{"compound": "Ho2Zr2O7 pyrochlore", "method": "r2SCAN", "remark": "4f moments left out", "total magnetic moment per atom [μB per atom]": 0.00}
{"compound": "PdNb2Te6", "space_group": "No. 12", "method": "r2SCAN+rVV10", "total magnetic moment per atom [μB per atom]": 0.00}
{"compound": "ThZnSbP", "space_group": "No. 156", "method": "HSE06", "total magnetic moment per atom [μB per atom]": 0.00}
{"compound": "orthorhombic GeS", "space_group": "No. 62", "method": "r2SCAN", "total magnetic moment per atom [μB per atom]": 0.00}
{"compound": "MgZn(OH)4", "space_group": "No. 10", "method": "r2SCAN+rVV10", "total magnetic moment per atom [μB per atom]": 0.00}
{"compound": "Hf4N5", "space_group": "No. 12", "method": "r2SCAN", "total magnetic moment per atom [μB per atom]": 0.00}
{"compound": "TlSnAs", "space_group": "No. 160", "method": "r2SCAN+rVV10", "total magnetic moment per atom [μB per atom]": 0.00}
{"compound": "Rb3YF6", "space_group": "No. 146", "method": "r2SCAN", "total magnetic moment per atom [μB per atom]": 0.00}
{"compound": "BaSrNH", "space_group": "No. 11", "method": "r2SCAN+rVV10", "total magnetic moment per atom [μB per atom]": 0.00}
{"compound": "AgAl5S8", "space_group": "F-43m", "method": "r2SCAN", "total magnetic moment per atom [μB per atom]": 0.00}
{"compound": "Na6MgCH4I8", "space_group": "No. 216", "method": "r2SCAN", "total magnetic moment per atom [μB per atom]": 0.00}
{"compound": "Cd6Ga7Nb3O24", "space_group": "No. 167", "method": "r2SCAN", "total magnetic moment per atom [μB per atom]": 0.00}
{"compound": "CaPb2Br6", "space_group": "No. 149", "method": "rev-vdW-DF2", "total magnetic moment per atom [μB per atom]": 0.00}
{"compound": "BaPb2As2", "space_group": "R-3m", "method": "r2SCAN+rVV10", "total magnetic moment per atom [μB per atom]": 0.00}
{"compound": "SnH2B2O5", "space_group": "Cm", "method": "r2SCAN+rVV10", "total magnetic moment per atom [μB per atom]": 0.00}
{"compound": "Cd3Si6P8", "space_group": "P4332", "method": "r2SCAN+rVV10", "total magnetic moment per atom [μB per atom]": 0.00}
{"compound": "Na2Ta2O5F2", "space_group": "Cm", "method": "r2SCAN", "total magnetic moment per atom [μB per atom]": 0.00}
{"compound": "Rb2CaO2", "space_group": "No. 72", "method": "r2SCAN", "total magnetic moment per atom [μB per atom]": 0.00}
{"compound": "LiYMgBr6", "space_group": "No. 149", "method": "r2SCAN+rVV10", "total magnetic moment per atom [μB per atom]": 0.00}
{"compound": "BiCuTe2", "space_group": "No. 156", "method": "PBE", "total magnetic moment per atom [μB per atom]": 0.00}
{"compound": "BaZrCl6", "space_group": "No. 148", "method": "r2SCAN+rVV10", "total magnetic moment per atom [μB per atom]": 0.00}
{"compound": "Ra2CuAsF2", "space_group": "No. 194", "method": "PBEsol", "total magnetic moment per atom [μB per atom]": 0.00}
{"compound": "KCdSb3O6", "space_group": "No. 146", "method": "r2SCAN", "total magnetic moment per atom [μB per atom]": 0.00}
{"compound": "RhP3", "space_group": "No. 167", "method": "r2SCAN", "total magnetic moment per atom [μB per atom]": 0.00}